DFT results

harmonic transition-state theory on rev-vdW-DF2 predicts that the reaction CH4* → CH3* + H* on Si-terminated NbSi2(10-12) precovered with 7.8 CH3 per nm² (lateral cell area: 1.53 nm²) (remark: this method missed its lab check on clean surfaces' barriers; the surface itself rearranges; may include a further rebuilding of the surface) has a 200 °C forward rate constant, log10(k/s⁻¹) of -1.9, a 300 °C forward rate constant, log10(k/s⁻¹) of 0.1, a 400 °C forward rate constant, log10(k/s⁻¹) of 1.5 and a log10 of the unblocked reaction probability per gas-surface encounter at 300 °C (no blocking by the layer) of -11.6.